| formula | symmetry | method | result |
|---|---|---|---|
| Fe2AuAl3 | P4/mmm | DFT (r2SCAN) | Bader volume averaged over Fe sites 18.5 Å^3; Bader volume averaged over Au sites 22.9 Å^3; Bader volume averaged over Al sites 6.7 Å^3 |
| Y2Cu4Ga3Sn | P-4m2 | DFT (r2SCAN) | theoretical band gap Eg 0.00 eV |
| YGeS3 | P2_1/c | DFT (r2SCAN) | CBM effective mass 1.80 m₀ |
| C8H5NO2 | P-1 | r2SCAN+rVV10 | B/G ratio 2.65; speed of longitudinal sound waves 3.93 km s⁻¹; shear wave velocity 1.97 km s⁻¹; average sound speed v_avg 2.21 km s⁻¹; Debye temperature (ΘD) 307 K; amorphous limit of the lattice thermal conductivity 0.95 W/(m·K) |
| Hf2ZrNiCu2Ga3 | Amm2 | DFT (r2SCAN) | CIE L* 76; CIELAB a* 2; CIELAB yellow-blue coordinate b* -1; C* (CIELAB color) 3 |
| Sr3Au3Sn2 | Cmcm | DFT (r2SCAN) | imaginary dielectric function ε2 (interband only) at 0.5 eV 54; imaginary dielectric function ε2 (interband only) at 0.75 eV 30; imaginary dielectric function ε2 (interband only) at 1 eV 20; imaginary dielectric function ε2 (interband only) at 1.25 eV 17; imaginary dielectric function ε2 (interband only) at 1.5 eV 16; imaginary dielectric function ε2 (interband only) at 2 eV 16 |
| Tl2H2Se | C2/m | r2SCAN+rVV10 shifted to the HSE06 gap | static index of refraction (electronic only) 2.49; high-frequency dielectric constant 6.19; index of refraction at 589 nm 2.94; zero-frequency electronic birefringence Δn(0) 0.159; birefringence at 589 nm 0.425; E_onset (direct absorption, α = 1/μm) 1.98 eV |
| RuRh | P-3m1 | DFT (r2SCAN) | 4d-projected electron count per Ru site in the occupied bands 7.1; mean energy of the filled ruthenium 4d states measured from the Fermi level -3.50 eV; 4d-projected electron count per Rh site in the occupied bands 8.1; mean energy of the filled rhodium 4d states measured from the Fermi level -3.22 eV |
| Sc6GeAs3P2 | C2/m | DFT (r2SCAN) | mean energy of the filled arsenic 4s states measured from the Fermi level -10.45 eV; 4p-projected electron count per As site in the occupied bands 4.0; mean energy of the filled arsenic 4p states measured from the Fermi level -2.33 eV; 3p-projected electron count per P site in the occupied bands 4.1; mean energy of the filled phosphorus 3p states measured from the Fermi level -2.49 eV |
| VMo2Si6 | C222 | DFT (r2SCAN) | Bader volume averaged over V sites 9.7 Å^3; Bader volume averaged over Mo sites 14.2 Å^3; Bader volume averaged over Si sites 13.2 Å^3 |
| Mg2ZnGa | Amm2 | DFT (r2SCAN) | Zn 3d partial density of states at the Fermi level per eV per Zn atom 0.006; Ga 4s partial density of states at the Fermi level per eV per Ga atom 0.056; Ga 4p partial density of states at the Fermi level per eV per Ga atom 0.44 |
| HfMnAu4 | C2/m | DFT (r2SCAN) | Bader volume averaged over Hf sites 12.6 Å^3; Bader volume averaged over Mn sites 11.4 Å^3; Bader volume averaged over Au sites 20.6 Å^3 |